First-principles data

| Compound | Space group | Case | Functional | Remark | Result |
|---|---|---|---|---|---|
| Ca2Rh3Ge5 | Ibam, no. 72 | (101) facet | r²SCAN | - | electron work function 4.04 eV |
| BaZnOTe | P6_3mc, no. 186 | - | r²SCAN+rVV10 | no self-trapped carrier was found | self-trapping energy for holes 0.00 eV |
| barium zinc oxide (BaZnO2) | Cmcm, no. 63 | (150) facet | r²SCAN | - | γ_surf 0.74 J m⁻² |
| NiAs-type titanium monosulphide | - | - | GGA-PBEsol | - | shear modulus of elasticity 100 GPa; elastic modulus 246 GPa |